Simulation summary

compound, space group, system, theory, result
CoRh2Ni3Zn6, #71, -, HSE, calculated VBM–CBM gap 0.00 eV
CaMg5Se6, C2/m, +0.5% biaxial strain in the (100) plane, r²SCAN, strain energy per atom 0.449 meV atom⁻¹; mean in-plane stress (negative in compression) 0.664 GPa